Calculated properties

Q: What does ωB97M-V//ωB97X-D3(BJ) give for SiF3(OH) → SiF3 + OH (gas phase) (remark: not checked against measurements)?
A: The ΔE_diss(0 K) is 5.96 eV.